Simulation summary

SCAN+rVV10 predicts that a neutral Cu-on-Rh antisite defect (4-fold site) in Sc₂Rh₅CuB₂ (P4/mbm) (40-atom supercell, referenced to the pure elements) (remark: doubtful: it includes the strain energy of another functional's geometry) has a ΔEf of 1.25 eV.

DFT-LDA gives a sheet of In2HfSe3 (P21/m) (1 layer) a computed Eg of 0.44 eV.

GGA-PBEsol gives a (112̄0)-oriented LaNiGe surface (P6₃/mmc) (slab thickness = 4.1 Å) a vacuum work function of 3.80 eV.

HSE gives HfZrAs₂S₂ (Imm2) (remark: doubtful: it includes the strain energy of another functional's geometry) an E_f of -1.37 eV per atom.

HISS gives a (101)-oriented V₄Ru₄Ni₅ surface (I4/m) (slab thickness = 10.4 Å) a computed Eg of 0.00 eV.

HSE predicts that a (110) slab of Co₃Pt₂Al (~8 Å thick ({110} of the parent tetragonal lattice), outermost Al replaced by Mn) has a DOS spin polarization near EF of -24.83 % and a largest on-site spin moment of 4.048 Bohr magnetons.

DFT-LDA gives a neutral Sn-on-Si antisite defect (site 5 of 12) in ordered Sn₀.₁₈₇₅Ge₀.₀₆₂₅Si₀.₇₅ (Cm) (32-atom supercell, referenced to the pure elements) (remark: doubtful: it includes the strain energy of another functional's geometry) a ΔEf of 0.51 eV.

HISS+SOC gives a neutral Se vacancy (site 2 of 3) in a sheet of In4S2Se3Te (20-atom cell) (remark: doubtful) an ionisation energy of 6.67 eV.

MS-B86bl gives the (001) surface of Ta2Mn (I4/mmm) (14.5 Å film) a N(E) within ~0.2 eV of EF of 0.720 states/eV per atom.

HSE03 predicts that MgSn4Te5 (R-3m) has a computed Eg of 0.19 eV.

HSE12s predicts that Rb₂Na₄AsP (Pmm2) (remark: doubtful) has a hole effective mass (harmonic mean over directions) of 1.118 m₀.

r²SCAN+SOC gives Ag incorporated on the Hg sublattice (site 1 of 3) in Cd₅Hg₃Se₄Te₄ (Pm) (substituted fraction x = 1/6) (remark: doubtful: it includes the strain energy of another functional's geometry) a substitutional energy of 0.64 eV.